First-principles data

formula, symmetry, case, functional, remark, highest zone-center phonon [cm-1]
KSeO2F, #11, +1.6% [100] uniaxial strain, PBEsol, without LO-TO splitting, 880